Computed values

When monoclinic FeO2Tl [P2_1] is calculated with r2SCAN+U, the bulk modulus K is 33 GPa.
We ran r2SCAN+U on rhombohedral CuO3V [R3c] and found that its bulk modulus K is 139 GPa.
When Bi2Sn2Te5 [P-3m1] is calculated with r2SCAN+rVV10, the bulk modulus K is 34 GPa.
We ran r2SCAN+U on orthorhombic Al2BeO6Ti [Pnma] and found that its bulk modulus K is 231 GPa.
We ran r2SCAN on orthorhombic CCoZr3 [Cmcm] and found that its bulk modulus K is 141 GPa.
We ran r2SCAN on orthorhombic-I O2Zr [Pbca] and found that its bulk modulus K is 225 GPa. In experiments on it, the bulk modulus is 290 GPa (OI).
When MnNi4Be2Ga [P4/mmm] is calculated with r2SCAN, the bulk modulus K is 179 GPa.
When hexagonal FeInO3 [P63/mmc] is calculated with r2SCAN+U, the bulk modulus K is 188 GPa.
When monoclinic B2MgO6Zr [C2/c] is calculated with r2SCAN, the bulk modulus K is 176 GPa.
When orthorhombic MnO4Sr3 [Pca2_1] is calculated with r2SCAN, the bulk modulus K is 90 GPa.
We ran r2SCAN on tetragonal In3Rb [P4/mmm] and found that its bulk modulus K is 18 GPa.
When IrTeO6 [R-3] is calculated with r2SCAN, the bulk modulus K is 113 GPa.